1. Pbcn Mo2C(010) on Fm-3m Li3Sb(111): r2SCAN+rVV10 (remark: this method failed a lab check: work of separation) work of separation 1.89 J/m²
2. orthorhombic TiTa2Pt (Ama2, orthorhombic): r²SCAN field gradient Vzz (Pt) -3.15 ×10²¹ V/m², field gradient's asymmetry (Pt) 0.68
3. tetragonal Fe6CoIr (P4/mmm, tetragonal), iridium-193 Mössbauer spectra: r²SCAN quadrupole splitting (Ir) -0.13 mm/s, field gradient Vzz (Ir) -0.84 ×10²¹ V/m², field gradient's asymmetry (Ir) 0.00
4. Yb3Si5 on Ga2AsSb (110): r²SCAN interface energy 0.04 J/m²